When hexagonal GaN (P63mc) with Mg substituting for 6.25% of the Ga atoms (2.7×10²¹ cm⁻³) (periodically repeated neutral dopants, lattice constants fixed at the undoped r2SCAN values, no SOC) is calculated with HSE06 on r2SCAN geometries (remark: this method missed its lab check), the Burstein–Moss shift of the undoped host at the same hole concentration in the rigid-band approximation is 0.499 eV, the optical hole mass with EF shifted rigidly in the undoped host bands to give the same hole count is 1.36 m_0 and the unscreened Drude plasma frequency of the pure host with equivalent rigid-band hole doping is 1.67 eV. When R3m-structured InGaZnO4 with 7.7×10²⁰ Ta atoms per cubic centimeter in place of 6.25% of its In atoms (host crystal with unmixed Ga and Zn layers at its undoped r2SCAN lattice constants, regularly spaced neutral dopants, without spin-orbit effects) is calculated with LAK on r2SCAN geometries (remark: the same calculation in HSE06 missed its lab check), the Burstein–Moss shift of the undoped host at the same electron concentration in the rigid-band approximation is 1.409 eV, the optical effective mass m*_opt from rigidly filling the undoped host's conduction band with as many electrons is 0.497 m_0 and the bare plasma energy for the same number of electrons in the rigid bands of the undoped host is 2.06 eV. When C2/m β-Ga2O3 with 4.17% Ti-for-Ga substitution (1.6×10²¹ dopants per cm³) (periodic neutral impurity centers of C1h symmetry, 6 O in the first coordination shell, pristine r2SCAN lattice vectors, non-SOC calculation) is calculated with LAK on r2SCAN geometries (remark: the same calculation in HSE06 missed its lab check; dopant states pin the Fermi level, so the carrier count is an estimate), the Burstein–Moss shift of the undoped host at the same electron concentration in the rigid-band approximation is 0.137 eV, the optical effective mass m*_opt from rigidly filling the undoped host's conduction band with as many electrons is 0.289 m_0 and the bare plasma energy for the same number of electrons in the rigid bands of the undoped host is 0.389 eV. When GaAs (F-43m) with Sn on 1.56% of the Ga sites (3.4×10²⁰ cm⁻³) (periodic array of neutral dopants, at the undoped r2SCAN lattice, no spin-orbit coupling) is calculated with TASK on r2SCAN geometries (remark: the same calculation in HSE06 missed its lab check; the sampled k-points may miss some valleys), the shift of the absorption edge to higher energy in the dopant-free host with the same number of extra electrons in jellium is 0.584 eV, the electron optical mass in the jellium-doped pure host at equal carrier density is 0.188 m_0 and the intraband plasma frequency of the pure host at equal electron doping with a homogeneous neutralizing background is 1.59 eV. We ran r2SCAN on germanium (space group Fd-3m) with a substitutional aluminum concentration of 1.4×10²¹ atoms/cm³ (3.12 at.%) (non-SOC calculation, ordered array of neutral impurities, host at its undoped r2SCAN lattice constants, conduction band edge defined at L) (remark: the same calculation in HSE06 missed its lab check) and found that its optical bandgap increase of the undoped host with as many holes in a homogeneous neutralizing background is 0.935 eV, its hole optical effective mass (undoped host, same hole concentration, jellium background) is 0.318 m_0 and its unscreened plasma energy of the pristine host with as many holes and a uniform compensating background charge is 2.43 eV. When 0.463 at.% Sb-substituted Ge (Fd-3m, impurity density 2.0×10²⁰ cm⁻³) (non-SOC calculation, ordered array of neutral impurities, host at its undoped r2SCAN lattice constants, conduction band edge defined at L) is calculated with TASK on r2SCAN geometries (remark: the same calculation in HSE06 missed its lab check; the sampled k-points may miss some valleys), the shift of the absorption edge to higher energy in the dopant-free host with the same number of extra electrons in jellium is 0.296 eV, the electron optical mass in the jellium-doped pure host at equal carrier density is 0.140 m_0 and the intraband plasma frequency of the pure host at equal electron doping with a homogeneous neutralizing background is 1.41 eV. When In2O3 (Ia-3) with Ge on 6.25% of the In sites (1.9×10²¹ cm⁻³) (periodic array of neutral dopants, site beside 6 O, at the undoped r2SCAN lattice, site symmetry -3, no spin-orbit coupling) is calculated with HSE06 on r2SCAN geometries (remark: this method missed its lab check; another form is close in energy, and other methods may prefer it), the Burstein–Moss shift of the undoped host at the same electron concentration in the rigid-band approximation is 1.735 eV, the optical effective mass m*_opt from rigidly filling the undoped host's conduction band with as many electrons is 0.440 m_0 and the bare plasma energy for the same number of electrons in the rigid bands of the undoped host is 2.45 eV. We ran LAK on r2SCAN geometries on Te-doped GaAs (F-43m, 8.1×10²⁰ cm⁻³, 3.7% of As sites substituted) (periodically repeated neutral dopants, lattice constants fixed at the undoped r2SCAN values, no SOC) (remark: the same calculation in HSE06 missed its lab check; the sampled k-points may miss some valleys) and found that its shift of the absorption edge to higher energy in the dopant-free host with the same number of extra electrons in jellium is 0.651 eV, its electron optical mass in the jellium-doped pure host at equal carrier density is 0.217 m_0 and its intraband plasma frequency of the pure host at equal electron doping with a homogeneous neutralizing background is 2.27 eV. When R3m-phase InGaZnO4 doped on the In site at W/(W + In) = 25 at.% (3.1×10²¹ W atoms/cm³) (host crystal with unmixed Ga and Zn layers at its undoped r2SCAN lattice constants, regularly spaced neutral dopants, without spin-orbit effects) is calculated with TASK on r2SCAN geometries (remark: the same calculation in HSE06 missed its lab check; dopant states pin the Fermi level, so the carrier count is an estimate), the Burstein–Moss shift of the undoped host at the same electron concentration in the rigid-band approximation is 0.360 eV, the optical effective mass m*_opt from rigidly filling the undoped host's conduction band with as many electrons is 0.318 m_0 and the bare plasma energy for the same number of electrons in the rigid bands of the undoped host is 0.816 eV. We ran LAK on r2SCAN geometries on Cd-doped InP (F-43m, 3.1×10²⁰ cm⁻³, 1.56% of In sites substituted) (periodic impurity array (q = 0), undoped r2SCAN+rVV10 latt. params., w/o SOC) (remark: the same calculation in HSE06 missed its lab check) and found that its Burstein–Moss shift of the undoped host at the same hole concentration in the rigid-band approximation is 0.209 eV, its optical hole mass with EF shifted rigidly in the undoped host bands to give the same hole count is 0.537 m_0 and its unscreened Drude plasma frequency of the pure host with equivalent rigid-band hole doping is 0.887 eV. When InP (F-43m) with S on 1.56% of the P sites (3.1×10²⁰ cm⁻³) (periodic array of neutral dopants, at the undoped r2SCAN+rVV10 lattice, no spin-orbit coupling) is calculated with r2SCAN (remark: the same calculation in HSE06 missed its lab check; the sampled k-points may miss some valleys), the shift of the absorption edge to higher energy in the dopant-free host with the same number of extra electrons in jellium is 0.887 eV, the electron optical mass in the jellium-doped pure host at equal carrier density is 0.258 m_0 and the intraband plasma frequency of the pure host at equal electron doping with a homogeneous neutralizing background is 1.28 eV. When C2/m β-Ga2O3 with 4.17% Hf-for-Ga substitution (1.6×10²¹ dopants per cm³) (periodic neutral impurity centers of C1h symmetry, 6 O in the first coordination shell, pristine r2SCAN lattice vectors, non-SOC calculation) is calculated with TASK on r2SCAN geometries (remark: the same calculation in HSE06 missed its lab check), the Burstein–Moss shift of the undoped host at the same electron concentration in the rigid-band approximation is 1.293 eV, the optical effective mass m*_opt from rigidly filling the undoped host's conduction band with as many electrons is 0.492 m_0 and the bare plasma energy for the same number of electrons in the rigid bands of the undoped host is 2.11 eV. We ran LAK on r2SCAN geometries on GaAs (F-43m) with Sn on 3.7% of the Ga sites (8.1×10²⁰ cm⁻³) (periodic array of neutral dopants, at the undoped r2SCAN lattice, no spin-orbit coupling) (remark: the same calculation in HSE06 missed its lab check; the sampled k-points may miss some valleys) and found that its shift of the absorption edge to higher energy in the dopant-free host with the same number of extra electrons in jellium is 0.651 eV, its electron optical mass in the jellium-doped pure host at equal carrier density is 0.217 m_0 and its intraband plasma frequency of the pure host at equal electron doping with a homogeneous neutralizing background is 2.27 eV. When S-doped InP (F-43m, 6.1×10²⁰ cm⁻³, 3.12% of P sites substituted) (periodic impurity array (q = 0), undoped r2SCAN+rVV10 latt. params., w/o SOC) is calculated with LAK on r2SCAN geometries (remark: the same calculation in HSE06 missed its lab check; the sampled k-points may miss some valleys), the shift of the absorption edge to higher energy in the dopant-free host with the same number of extra electrons in jellium is 0.883 eV, the electron optical mass in the jellium-doped pure host at equal carrier density is 0.292 m_0 and the intraband plasma frequency of the pure host at equal electron doping with a homogeneous neutralizing background is 1.70 eV. We ran LAK on r2SCAN geometries on β-Ga2O3 (C2/m) with Cl on 1.67% of the O sites (9.5×10²⁰ cm⁻³) (periodic array of neutral dopants, site beside 3 Ga (1 of them tetrahedral), at the undoped r2SCAN lattice, no spin-orbit coupling) (remark: the same calculation in HSE06 missed its lab check) and found that its Burstein–Moss shift of the undoped host at the same electron concentration in the rigid-band approximation is 1.027 eV, its optical effective mass m*_opt from rigidly filling the undoped host's conduction band with as many electrons is 0.427 m_0 and its bare plasma energy for the same number of electrons in the rigid bands of the undoped host is 1.75 eV. When Mg-doped InAs (F-43m, 2.8×10²⁰ cm⁻³, 1.56% of In sites substituted) (periodic impurity array (q = 0), undoped r2SCAN+rVV10 latt. params., w/o SOC) is calculated with TASK on r2SCAN geometries (remark: the same calculation in HSE06 missed its lab check), the energy upshift ΔE of the fundamental absorption edge is 0.281 eV, the m*h,opt is 0.462 m_0 and the unscreened plasma frequency is 0.911 eV. We ran TASK on r2SCAN geometries on GaN in the P63mc structure containing 6.1×10²⁰ germanium impurities per cubic centimeter on 1.39% of the gallium lattice positions (periodically repeated neutral dopants, lattice constants fixed at the undoped r2SCAN values, no SOC) (remark: the same calculation in HSE06 missed its lab check) and found that its Burstein–Moss shift of the undoped host at the same electron concentration in the rigid-band approximation is 1.070 eV, its optical effective mass m*_opt from rigidly filling the undoped host's conduction band with as many electrons is 0.363 m_0 and its bare plasma energy for the same number of electrons in the rigid bands of the undoped host is 1.52 eV. When 1.85 at.% In-substituted Ge (Fd-3m, impurity density 8.1×10²⁰ cm⁻³) (non-SOC calculation, ordered array of neutral impurities, host at its undoped r2SCAN lattice constants, conduction band edge defined at L) is calculated with HSE06 on r2SCAN geometries (remark: this method missed its lab check), the optical bandgap increase of the undoped host with as many holes in a homogeneous neutralizing background is 0.656 eV, the hole optical effective mass (undoped host, same hole concentration, jellium background) is 0.293 m_0 and the unscreened plasma energy of the pristine host with as many holes and a uniform compensating background charge is 1.95 eV. When InGaZnO4 (R3m) with Hf on 11.1% of the Zn sites (1.4×10²¹ cm⁻³) (crystal with Ga and Zn in separate layers, periodic array of neutral dopants, at the undoped r2SCAN lattice, no spin-orbit coupling) is calculated with r2SCAN (remark: the same calculation in HSE06 missed its lab check), the Burstein–Moss shift of the undoped host at the same electron concentration in the rigid-band approximation is 1.882 eV, the optical effective mass m*_opt from rigidly filling the undoped host's conduction band with as many electrons is 0.639 m_0 and the bare plasma energy for the same number of electrons in the rigid bands of the undoped host is 2.42 eV. When Ge-doped InP (F-43m, 6.1×10²⁰ cm⁻³, 3.12% of P sites substituted) (periodic impurity array (q = 0), undoped r2SCAN+rVV10 latt. params., w/o SOC) is calculated with LAK on r2SCAN geometries (remark: the same calculation in HSE06 missed its lab check), the energy upshift ΔE of the fundamental absorption edge is 0.143 eV. When R3m-phase InGaZnO4 doped on the Ga site at Ti/(Ti + Ga) = 11.1 at.% (1.4×10²¹ Ti atoms/cm³) (host crystal with unmixed Ga and Zn layers at its undoped r2SCAN lattice constants, regularly spaced neutral dopants, without spin-orbit effects) is calculated with TASK on r2SCAN geometries (remark: the same calculation in HSE06 missed its lab check; dopant states pin the Fermi level, so the carrier count is an estimate), the Burstein–Moss shift of the undoped host at the same electron concentration in the rigid-band approximation is 1.118 eV, the optical effective mass m*_opt from rigidly filling the undoped host's conduction band with as many electrons is 0.437 m_0 and the bare plasma energy for the same number of electrons in the rigid bands of the undoped host is 1.85 eV. When Ge-doped GaAs (F-43m, 3.4×10²⁰ cm⁻³, 1.56% of As sites substituted) (periodically repeated neutral dopants, lattice constants fixed at the undoped r2SCAN values, no SOC) is calculated with TASK on r2SCAN geometries (remark: the same calculation in HSE06 missed its lab check), the energy upshift ΔE of the fundamental absorption edge is 0.226 eV, the m*h,opt is 0.399 m_0 and the unscreened plasma frequency is 1.09 eV. We ran HSE06 on r2SCAN geometries on Be-doped InP (F-43m, 6.1×10²⁰ cm⁻³, 3.12% of In sites substituted) (periodic impurity array (q = 0), undoped r2SCAN+rVV10 latt. params., w/o SOC) (remark: this method missed its lab check) and found that its energy upshift ΔE of the fundamental absorption edge is 0.322 eV, its m*h,opt is 0.506 m_0 and its unscreened plasma frequency is 1.29 eV. When bulk GaAs (F-43m) in which Mg substitutes for 6.25% of the Ga (N_Mg = 1.4×10²¹ cm⁻³) (periodically repeated neutral dopants, lattice constants fixed at the undoped r2SCAN values, no SOC) is calculated with HSE06 on r2SCAN geometries (remark: this method missed its lab check), the energy upshift ΔE of the fundamental absorption edge is 0.690 eV, the m*h,opt is 0.457 m_0 and the unscreened plasma frequency is 2.04 eV. When R3m-structured InGaZnO4 with 7.7×10²⁰ Lu atoms per cubic centimeter in place of 6.25% of its Zn atoms (host crystal with unmixed Ga and Zn layers at its undoped r2SCAN lattice constants, regularly spaced neutral dopants, without spin-orbit effects) is calculated with r2SCAN (remark: the same calculation in HSE06 missed its lab check), the Burstein–Moss shift of the undoped host at the same electron concentration in the rigid-band approximation is 1.005 eV, the optical effective mass m*_opt from rigidly filling the undoped host's conduction band with as many electrons is 0.391 m_0 and the bare plasma energy for the same number of electrons in the rigid bands of the undoped host is 1.64 eV. When SnO2 (P42/mnm) with Cl on 1.04% of the O sites (5.7×10²⁰ cm⁻³) (periodic array of neutral dopants, at the undoped r2SCAN lattice, site symmetry mm2, no spin-orbit coupling) is calculated with TASK on r2SCAN geometries (remark: the same calculation in HSE06 missed its lab check; another form is close in energy, and other methods may prefer it), the Burstein–Moss shift of the undoped host at the same electron concentration in the rigid-band approximation is 0.956 eV, the optical effective mass m*_opt from rigidly filling the undoped host's conduction band with as many electrons is 0.358 m_0 and the bare plasma energy for the same number of electrons in the rigid bands of the undoped host is 1.49 eV.